{"formula": "initial intermediate of aqueous cleavage of the Si-Ge bond in Si(GeH3)2(OH)-GeH3, a cluster model for SiGe, by HF together with H3O⁺", "case": "3 further explicit waters, etchant at 1 mol/L, its parts already together, associative path; at this point: adduct", "xc": "ωB97M-V/SMD//B3LYP-D4", "bond order (Wiberg) of the Si–Ge linkage to the departing fragment": 0.96, "partial charge on the central Si from IAO population analysis [e]": 0.61, "q_IAO(leaving Ge) [e]": 0.24, "Wiberg bond order (WBO) of the new silicon–fluorine bond": 0.41}
{"formula": "first transition state in the aqueous oxidation of the Si-Ge bond of SiF3-Ge(SiH3)3 (a cluster model of SiGe) by H2O2", "case": "3 further explicit waters, etchant at 1 mol/L, multistep oxidation; at this point: Si-O forms and H transfer", "xc": "ωB97M-V/SMD//B3LYP-D4", "bond order (Wiberg) of the Si–Ge linkage to the departing fragment": 0.87, "partial charge on the central Si from IAO population analysis [e]": 1.69, "q_IAO(leaving Ge) [e]": -0.37, "Wiberg index for the partially formed Si-O bond": 0.41}
{"formula": "the first intermediate in the aqueous cleavage of the Si-Ge bond of SiH(GeH3)2-GeH3 (a cluster model of SiGe) by NH2O⁻", "case": "3 further explicit waters, etchant at 1 mol/L, associative path; at this point: adduct", "xc": "ωB97M-V/SMD//B3LYP-D4", "bond order (Wiberg) of the Si–Ge linkage to the departing fragment": 0.94, "partial charge on the central Si from IAO population analysis [e]": 0.46, "q_IAO(leaving Ge) [e]": 0.17, "Wiberg bond order (WBO) of the new silicon–oxygen bond": 0.39}
{"formula": "the second transition state in the aqueous cleavage of the Si-Ge bond of SiH(GeH3)(OH)-GeH3 (a cluster model of SiGe) by NH2O⁻", "case": "3 further explicit waters, etchant at 1 mol/L, associative path; at this point: Si-Ge breaks", "xc": "ωB97M-V/SMD//B3LYP-D4", "bond order (Wiberg) of the Si–Ge linkage to the departing fragment": 0.28, "partial charge on the central Si from IAO population analysis [e]": 1.15, "q_IAO(leaving Ge) [e]": -0.31}
{"formula": "TS1 structure on the aqueous-phase pathway for Si–Ge scission of Si(OH)3-Ge(GeH3)3 (a molecular model of SiGe) by the OH⁻ anion", "case": "3 further explicit waters, etchant at 1 mol/L, associative path; at this point: Si-O forms", "xc": "ωB97M-V/SMD//B3LYP-D4", "bond order (Wiberg) of the Si–Ge linkage to the departing fragment": 0.83, "partial charge on the central Si from IAO population analysis [e]": 1.59, "q_IAO(leaving Ge) [e]": -0.23, "Wiberg index for the partially formed Si-O bond": 0.22}
{"formula": "the second transition state in the aqueous oxidation of the Si-Ge bond of SiH2(OH)-GeH3 (a cluster model of SiGe) by H2O2 with NH3", "case": "3 further explicit waters, etchant at 1 mol/L, its parts already together, multistep oxidation; at this point: Ge-O forms, Si-Ge breaks, O-O breaks and H transfer", "xc": "ωB97M-V/SMD//B3LYP-D4", "bond order (Wiberg) of the Si–Ge linkage to the departing fragment": 0.66, "partial charge on the central Si from IAO population analysis [e]": 1.07, "q_IAO(leaving Ge) [e]": 0.09}
{"formula": "intermediate 2 of the F⁻-induced Si-Ge bond cleavage of SiH2(GeH3)-GeH3, a cluster model of SiGe, in water", "case": "1 further explicit water, etchant at 1 mol/L, associative path; at this point: with the bond broken and a new group on the center", "xc": "ωB97M-V/SMD//B3LYP-D4", "bond order (Wiberg) of the Si–Ge linkage to the departing fragment": 0.07, "partial charge on the central Si from IAO population analysis [e]": 0.89, "q_IAO(leaving Ge) [e]": -0.33, "Wiberg bond order (WBO) of the new silicon–fluorine bond": 0.54}
{"formula": "second intermediate along the reaction coordinate for Si–Ge cleavage by HF2⁻ in water (SiGe modeled as a SiF3-Ge(GeH3)3 cluster)", "case": "3 further explicit waters, etchant at 1 mol/L, associative path; at this point: adduct", "xc": "ωB97M-V/SMD//B3LYP-D4", "bond order (Wiberg) of the Si–Ge linkage to the departing fragment": 0.70, "partial charge on the central Si from IAO population analysis [e]": 1.79, "q_IAO(leaving Ge) [e]": -0.23}
{"formula": "first intermediate in the aqueous cleavage of the Si-Ge bond of SiH-Ge at a corner of a ten-atom cage cut from silicon and capped with H, as on a (111) face, with Si elsewhere (a cluster model of SiGe) by F⁻", "case": "3 further explicit waters, etchant at 1 mol/L, associative path; at this point: adduct", "xc": "ωB97M-V/SMD//B3LYP-D4", "bond order (Wiberg) of the Si–Ge linkage to the departing fragment": 0.71, "partial charge on the central Si from IAO population analysis [e]": 0.42, "q_IAO(leaving Ge) [e]": -0.12, "Wiberg bond order (WBO) of the new silicon–fluorine bond": 0.29}